compound	space group	functional	remark	formation energy referenced to the Immm phases of Ru₃CuAl₈ and Ru₃RhAl₈ [meV per atom]
Al₁₆RhCuRu₆	C2/m	optB86b-vdW	doubtful: it includes the strain energy of another functional's geometry	-3.545